Computed values

Ba2CaGa2P4 [C2/m]; r2SCAN+rVV10; √⟨u²⟩ per Cartesian component for Ba at 0 K 0.041 Å; √⟨u²⟩ per Cartesian component for Ca at 0 K 0.051 Å; √⟨u²⟩ per Cartesian component for Ga at 0 K 0.044 Å; √⟨u²⟩ per Cartesian component for P at 0 K 0.052 Å
AgPd$_2$S$_3$ (silver palladium sulfide) [P-3m1]; r2SCAN; √⟨u²⟩ per Cartesian component for Ag at 0 K 0.048 Å; √⟨u²⟩ per Cartesian component for Pd at 0 K 0.037 Å; √⟨u²⟩ per Cartesian component for S at 0 K 0.051 Å
BaAu$_2$P$_4$ (barium gold phosphide) [Fddd]; r2SCAN; √⟨u²⟩ per Cartesian component for Ba at 0 K 0.047 Å; √⟨u²⟩ per Cartesian component for Au at 0 K 0.037 Å; √⟨u²⟩ per Cartesian component for P at 0 K 0.052 Å
Cu$_2$ZnMnS$_4$ (copper zinc manganese sulfide) [I-42m]; r2SCAN; √⟨u²⟩ per Cartesian component for Cu at 0 K 0.051 Å; √⟨u²⟩ per Cartesian component for Zn at 0 K 0.050 Å; √⟨u²⟩ per Cartesian component for Mn at 0 K 0.048 Å; √⟨u²⟩ per Cartesian component for S at 0 K 0.053 Å
MnFeB$_3$ (manganese iron boride) [Cmcm]; r2SCAN; √⟨u²⟩ per Cartesian component for Mn at 0 K 0.038 Å; √⟨u²⟩ per Cartesian component for Fe at 0 K 0.037 Å; √⟨u²⟩ per Cartesian component for B at 0 K 0.053 Å
Sr$_2$GdNbO$_6$ (strontium gadolinium niobium oxide) [P2$_1$/c]; r2SCAN; √⟨u²⟩ per Cartesian component for Sr at 0 K 0.042 Å; √⟨u²⟩ per Cartesian component for Gd at 0 K 0.031 Å; √⟨u²⟩ per Cartesian component for Nb at 0 K 0.032 Å; √⟨u²⟩ per Cartesian component for O at 0 K 0.061 Å
HgBeS2 [Pna21]; r2SCAN; √⟨u²⟩ per Cartesian component for Hg at 0 K 0.042 Å; √⟨u²⟩ per Cartesian component for Be at 0 K 0.069 Å; √⟨u²⟩ per Cartesian component for S at 0 K 0.049 Å
La$_3$BiO$_7$ (lanthanum bismuth oxide) [Cmcm]; r2SCAN; √⟨u²⟩ per Cartesian component for La at 0 K 0.034 Å; √⟨u²⟩ per Cartesian component for Bi at 0 K 0.026 Å; √⟨u²⟩ per Cartesian component for O at 0 K 0.063 Å
niobium trisulphide-HP; r2SCAN+rVV10; √⟨u²⟩ per Cartesian component for Nb at 0 K 0.034 Å; √⟨u²⟩ per Cartesian component for S at 0 K 0.049 Å
TaIr$_7$ intermetallic [Fm-3m]; r2SCAN; √⟨u²⟩ per Cartesian component for Ta at 0 K 0.026 Å; √⟨u²⟩ per Cartesian component for Ir at 0 K 0.026 Å
K4IrO4 [C2/m]; r2SCAN; √⟨u²⟩ per Cartesian component for K at 0 K 0.060 Å; √⟨u²⟩ per Cartesian component for Ir at 0 K 0.032 Å; √⟨u²⟩ per Cartesian component for O at 0 K 0.068 Å
Rb2O2H2SeCl4 [Cmc21]; r2SCAN; √⟨u²⟩ per Cartesian component for Rb at 0 K 0.060 Å; √⟨u²⟩ per Cartesian component for O at 0 K 0.084 Å; √⟨u²⟩ per Cartesian component for H at 0 K 0.194 Å; √⟨u²⟩ per Cartesian component for Se at 0 K 0.047 Å; √⟨u²⟩ per Cartesian component for Cl at 0 K 0.069 Å
BaBi2O6 [Fddd]; r2SCAN; √⟨u²⟩ per Cartesian component for Ba at 0 K 0.041 Å; √⟨u²⟩ per Cartesian component for Bi at 0 K 0.030 Å; √⟨u²⟩ per Cartesian component for O at 0 K 0.062 Å
Sr$_3$Cu$_2$Fe$_2$O$_5$S$_2$ [I4/mmm]; r2SCAN; √⟨u²⟩ per Cartesian component for Sr at 0 K 0.042 Å; √⟨u²⟩ per Cartesian component for Cu at 0 K 0.057 Å; √⟨u²⟩ per Cartesian component for Fe at 0 K 0.038 Å; √⟨u²⟩ per Cartesian component for O at 0 K 0.061 Å; √⟨u²⟩ per Cartesian component for S at 0 K 0.052 Å
InHf$_2$(PO$_4$)$_3$ [R-3c]; r2SCAN; √⟨u²⟩ per Cartesian component for In at 0 K 0.063 Å; √⟨u²⟩ per Cartesian component for Hf at 0 K 0.028 Å; √⟨u²⟩ per Cartesian component for P at 0 K 0.039 Å; √⟨u²⟩ per Cartesian component for O at 0 K 0.064 Å
NaCa3RuO6 [R-3c]; r2SCAN; √⟨u²⟩ per Cartesian component for Na at 0 K 0.058 Å; √⟨u²⟩ per Cartesian component for Ca at 0 K 0.048 Å; √⟨u²⟩ per Cartesian component for Ru at 0 K 0.030 Å; √⟨u²⟩ per Cartesian component for O at 0 K 0.057 Å
Nd$_2$O$_2$(CN$_2$) (neodymium oxycyanamide) [P-3m1]; r2SCAN; √⟨u²⟩ per Cartesian component for Nd at 0 K 0.031 Å; √⟨u²⟩ per Cartesian component for C at 0 K 0.058 Å; √⟨u²⟩ per Cartesian component for O at 0 K 0.054 Å; √⟨u²⟩ per Cartesian component for N at 0 K 0.065 Å
BaBi2F12 [P-1]; r2SCAN+rVV10; √⟨u²⟩ per Cartesian component for Ba at 0 K 0.041 Å; √⟨u²⟩ per Cartesian component for Bi at 0 K 0.034 Å; √⟨u²⟩ per Cartesian component for F at 0 K 0.069 Å
KRhF$_6$ (potassium rhodium fluoride) [R-3]; r2SCAN; √⟨u²⟩ per Cartesian component for K at 0 K 0.070 Å; √⟨u²⟩ per Cartesian component for Rh at 0 K 0.042 Å; √⟨u²⟩ per Cartesian component for F at 0 K 0.075 Å
YMn8Fe4 [Cm]; r2SCAN; √⟨u²⟩ per Cartesian component for Y at 0 K 0.039 Å; √⟨u²⟩ per Cartesian component for Mn at 0 K 0.043 Å; √⟨u²⟩ per Cartesian component for Fe at 0 K 0.041 Å
double perovskite Ba$_2$YOsO$_6$; r2SCAN; √⟨u²⟩ per Cartesian component for Ba at 0 K 0.037 Å; √⟨u²⟩ per Cartesian component for Y at 0 K 0.032 Å; √⟨u²⟩ per Cartesian component for Os at 0 K 0.025 Å; √⟨u²⟩ per Cartesian component for O at 0 K 0.061 Å
MgSb$_4$Te$_7$ [P-3m1]; r2SCAN+rVV10; √⟨u²⟩ per Cartesian component for Mg at 0 K 0.066 Å; √⟨u²⟩ per Cartesian component for Sb at 0 K 0.044 Å; √⟨u²⟩ per Cartesian component for Te at 0 K 0.041 Å
BaErAgSe$_3$ (barium erbium silver selenide) [Cmcm]; r2SCAN+rVV10; √⟨u²⟩ per Cartesian component for Ag at 0 K 0.046 Å; √⟨u²⟩ per Cartesian component for Ba at 0 K 0.042 Å; √⟨u²⟩ per Cartesian component for Er at 0 K 0.036 Å; √⟨u²⟩ per Cartesian component for Se at 0 K 0.043 Å
MgCdS$_2$ (magnesium cadmium sulfide) [P3m1]; r2SCAN; √⟨u²⟩ per Cartesian component for Mg at 0 K 0.060 Å; √⟨u²⟩ per Cartesian component for Cd at 0 K 0.046 Å; √⟨u²⟩ per Cartesian component for S at 0 K 0.054 Å